{"compound": "TiRa2O4", "space_group": "Pnma, #62", "method": "HSE06", "heat of formation [eV/atom]": -3.00}
{"compound": "LiK2RbGe3Si", "space_group": "P212121, #19", "method": "r2SCAN", "heat of formation [eV/atom]": -0.29}
{"compound": "PtZnS2", "space_group": "P42/mmc, #131", "method": "r2SCAN+rVV10", "heat of formation [eV/atom]": -0.64}
{"compound": "AlFeLa", "space_group": "P4/nmm, #129", "method": "r2SCAN+rVV10", "heat of formation [eV/atom]": -0.04}